Calculated properties

- Ca4Al2Ge2AsP (Pm): r2SCAN (remark: doubtful: the gap is so narrow that the bands may be inverted) electron effective mass 0.30 m_e
- trigonal Co3AgCu2 (P3m1): PBEsol+DMFT largest lasting moment of a d shell in the paramagnet 1.253 μB, largest instantaneous moment of a d shell 1.748 μB, mass enhancement of the quasiparticles 3.277
- orthorhombic CoSnAl2 (Cmcm): r2SCAN volume 15.9 Å³/atom
- triclinic C4H6O2Se2 (P-1), on the lattice of C4H6O2S2: PBEsol (remark: doubtful) hole mass (harmonic mean over directions) 2.536 m_e